ordered Y2Sn0.25Ge0.75Te (R-3m)
functional: HSE06
calculated VBM–CBM gap: 0.00 eV

TlCu2Br2Cl (Cmcm)
functional: HSE06
calculated VBM–CBM gap: 3.25 eV

Fr2HoAgBr6 (Fm-3m)
functional: r2SCAN+rVV10
remark: 4f levels left out
calculated VBM–CBM gap: 3.74 eV

LiPbPO4 (Pna21)
functional: HSE06
calculated VBM–CBM gap: 4.79 eV

C17H17NO2S (P21)
functional: HSE06
calculated VBM–CBM gap: 4.24 eV

La3Ir2Zn9 (Immm)
functional: r2SCAN
calculated VBM–CBM gap: 0.00 eV

Ge2VO6 (P21/c)
functional: HSE06
calculated VBM–CBM gap: 2.66 eV

Ge7F16 (Cc)
functional: HSE06
calculated VBM–CBM gap: 5.79 eV